Simulation summary

* Li2AlGaC2 in P-4m2: PET-OMAD-S (machine-learned potential) mixing energy relative to LiGaC and LiAlC in the F-43m structure 0.294 meV/atom